Simulation summary

- cubic CoSi2 in Fm-3m, #225, Mg diffusion via vacancies, on the Si sublattice, in a pair with one Si vacancy: PBEsol on r2SCAN geometries (remark: not checked against measurements; an upper bound; activation energies built on it missed their lab check) migration barrier in all three dimensions 1.93 eV, peak energy of the highest impurity–vacancy exchange step, measured from the most strongly bound impurity–vacancy pair 0.61 eV